DFT results

Calculations on a neutral missing S atom (v$_{S}$) (4-fold site) in tetragonal HfGeZr$_2$S$_8$ (#111) (24-atom supercell, referenced to the pure elements) with revPBE (remark: doubtful: it includes the strain energy of another functional's geometry) yield a formation enthalpy of 0.84 eV.
Calculations on a neutral missing Bi atom (v$_{Bi}$) in tetragonal bismuth oxytelluride (#139) (25-atom supercell, referenced to the pure elements) with PBE yield a formation enthalpy of 2.77 eV.
With PBE, we obtain for a neutral missing Ge atom (v$_{Ge}$) in cubic ordered Sn$_{0.5}$Ge$_{0.5}$ (#216) (Ge-rich environment, 32 atoms per supercell) a formation enthalpy of 1.68 eV.
With LDA, we obtain for neutral H in an interstitial position (H$_{i}$) in trigonal selenium (27-atom supercell, referenced to the pure elements) (remark: doubtful: it includes the strain energy of another functional's geometry) a formation enthalpy of 0.67 eV.
Calculations on a neutral missing O atom (v$_{O}$) (5-fold site) in monoclinic NaMgBO$_3$ (#15) (36-atom supercell, referenced to the pure elements) with SCAN (remark: doubtful: it includes the strain energy of another functional's geometry) yield a formation enthalpy of 6.88 eV.
With PBE, we obtain for a neutral F interstitial in S (P3121) (24-atom cell, from the pure elements) (remark: doubtful: it includes the strain energy of another functional's geometry) a formation enthalpy of -0.67 eV.
Calculations on a neutral W interstitial in WMo3Se4Te4 (P3m1) (36-atom cell, from the pure elements) with PBE (remark: doubtful: it includes the strain energy of another functional's geometry) yield a formation enthalpy of 3.46 eV.
With LDA, we obtain for a neutral Fe-on-Mn antisite defect (Fe$_{Mn}$) in cubic MnFe (#221) (Fe-rich environment, 32 atoms per supercell) a formation enthalpy of 0.05 eV.
With PBEsol, we obtain for a neutral missing Zr atom (v$_{Zr}$) in tetragonal ordered Zr$_{0.5}$Hf$_{0.5}$O$_2$ (#115) (+1% biaxial (001) strain, 24-atom supercell, elemental reference states) a formation enthalpy of 16.47 eV.
With SevenNet-l3i5+D3(BJ) (machine-learned potential), we obtain for a neutral Sn-on-Si antisite defect (Sn$_{Si}$) in tetragonal ordered Sn$_{0.2}$Si$_{0.8}$C (#82) (30-atom supercell, referenced to the pure elements) a formation enthalpy of 2.76 eV.
With r2SCAN, we obtain for a neutral missing Si atom (v$_{Si}$) in chalcopyrite BeSiAs$_2$ (32-atom supercell, referenced to the pure elements) (remark: doubtful: the cell, or its vacuum, may be too small for this result) a formation enthalpy of 2.77 eV.
Calculations on a neutral Te vacancy in a sheet of WSeTe (36-atom cell, from the pure elements) with MACE-MPA-0 (machine-learned potential) yield a formation enthalpy of 1.15 eV.
Calculations on a neutral Al-on-Ga antisite in Al2InGaO6 (R3) (40-atom cell, from the pure elements) with PBE+D4 (remark: doubtful: it includes the strain energy of another functional's geometry) yield a formation enthalpy of -2.86 eV.
With LDA, we obtain for a neutral H interstitial (Hᵢ) in Hf₂SSeTe₂ (No. 156) (relative to the pure elements, supercell of 24 atoms) (remark: doubtful: it includes the strain energy of another functional's geometry) a formation enthalpy of 0.48 eV.
Calculations on a neutral Ta vacancy (site 2 of 2) in LaYTa2O8 (C2) (24-atom cell, from the pure elements) with PBEsol yield a formation enthalpy of 13.07 eV.
Calculations on a neutral O vacancy (site 2 of 9) in rhombohedral Ca3SiO5 (R3m) (27-atom cell, from the pure elements) with r2SCAN yield a formation enthalpy of 6.18 eV.
With PBE, we obtain for a neutral missing Ge atom (v$_{Ge}$) in rhombohedral ordered Ge$_{1.5}$Si$_{1.5}$N$_4$ (#146) (28-atom supercell, referenced to the pure elements) a formation enthalpy of 7.76 eV.
With PBE, we obtain for a neutral missing B atom (v$_{B}$) in tetragonal Al$_2$BP$_3$ (#119) (30-atom supercell, referenced to the pure elements) (remark: doubtful: it includes the strain energy of another functional's geometry) a formation enthalpy of 2.37 eV.
With r2SCAN, we obtain for a neutral Sb-on-As antisite defect (Sb$_{As}$) (site 4 of 5) in monoclinic In$_4$Al$_2$As$_5$Sb (#8) (36-atom supercell, referenced to the pure elements) a formation enthalpy of 0.65 eV.
With PET-OMat-S (machine-learned potential), we obtain for a neutral Al-on-P antisite defect (Al$_{P}$) (site 2 of 6) in trigonal InGa$_4$AlP$_6$ (#156) (36-atom supercell, referenced to the pure elements) a formation enthalpy of 2.42 eV.
Calculations on a neutral C-on-Si antisite defect (C$_{Si}$) in hexagonal MoSiC$_2$ (#186) (32-atom supercell, referenced to the pure elements) with LDA (remark: doubtful: it includes the strain energy of another functional's geometry) yield a formation enthalpy of 3.88 eV.
Calculations on the neutral N self-interstitial (N$_{i}$) in rhombohedral WV$_6$N$_7$ (#148) (28-atom supercell, referenced to the pure elements) with r2SCAN yield a formation enthalpy of 4.02 eV.
Calculations on a neutral F interstitial in GeSi3O8 (Cmmm) (24-atom cell, from the pure elements) with PBE yield a formation enthalpy of 4.30 eV.
Calculations on neutral N in an interstitial position (N$_{i}$) in rhombohedral Y$_3$Pd$_4$ (#148) (Y-rich environment, 28 atoms per supercell) with PET-OMAD-S (machine-learned potential) yield a formation enthalpy of -0.46 eV.
With PBEsol, we obtain for a neutral missing Si atom (v$_{Si}$) (site 2 of 5) in tetragonal SnCSi$_{14}$ (#111) (32-atom supercell, referenced to the pure elements) a formation enthalpy of 2.60 eV.
Calculations on a neutral missing Te atom (v$_{Te}$) (next to 4 Zn) in trigonal CdZn$_5$S$_3$Te$_3$ (#156) (36-atom supercell, referenced to the pure elements) with r2SCAN (remark: doubtful: it includes the strain energy of another functional's geometry) yield a formation enthalpy of 2.42 eV.
With PBEsol, we obtain for a neutral missing Si atom (v$_{Si}$) (site 7 of 9) in trigonal ordered Ge$_{0.25}$Si$_{0.75}$ (#156) (Si-rich environment, 48 atoms per supercell) (remark: doubtful) a formation enthalpy of 2.96 eV.
Calculations on a neutral In vacancy in In3Al2GaN6 (P31m) (36-atom cell, from the pure elements) with PET-OMat-S (machine-learned potential) yield a formation enthalpy of 5.76 eV.
Calculations on a neutral missing Al atom (v$_{Al}$) in tetragonal ordered Al$_{0.5}$Ga$_{0.5}$N (#115) (32-atom supercell, referenced to the pure elements) with MACE-MPA-0 (machine-learned potential) (remark: doubtful: the cell, or its vacuum, may be too small for this result) yield a formation enthalpy of 8.16 eV.
With rVV10, we obtain for neutral Li in an interstitial position (Li$_{i}$) in hexagonal LaYH$_6$O$_6$ (#174) (28-atom supercell, referenced to the pure elements) (remark: doubtful: it includes the strain energy of another functional's geometry) a formation enthalpy of 0.63 eV.
With SevenNet-l3i5 (machine-learned potential), we obtain for a neutral missing O atom (v$_{O}$) (site 6 of 8) in monoclinic Mg$_2$InAl$_3$O$_8$ (#8) (56-atom supercell, referenced to the pure elements) a formation enthalpy of 5.12 eV.
Calculations on a neutral missing N atom (v$_{N}$) (site 3 of 3) in orthorhombic HfZrTiN$_3$ (#44) (30-atom supercell, referenced to the pure elements) with PBEsol (remark: doubtful) yield a formation enthalpy of 3.32 eV.